First-principles data

DFT (r2SCAN) predicts that Zr4TaAl3 (411) in #140 (remark: on (411), O next to Zr, H to Ta) has a r2SCAN activation energy for dissociation of adsorbed H2O of 0.22 eV and an ETS(H2O dissociation, r²SCAN) of -0.861 eV.